DFT results

- LiNbO3-type lithium metatantalate, Ba at the Li position: r2SCAN distance from the Ba atom to its nearest neighbour, O (charge +1) 2.37 Å, displacement of the Ba atom from the lattice site (charge +1) 0.55 Å